## PtAu (#187)
revPBE results
remark: doubtful: it includes the strain energy of another functional's geometry
energy relative to the CuPt type structure: 17.39 meV/atom

## NiCu (#65)
rSCAN results
remark: doubtful: it includes the strain energy of another functional's geometry
energy relative to the CuPt type structure: 49.69 meV/atom

## B2 CoFe (Pm-3m)
LAK results
remark: doubtful: it includes the strain energy of another functional's geometry
energy relative to the CuPt type structure: -307.1 meV/atom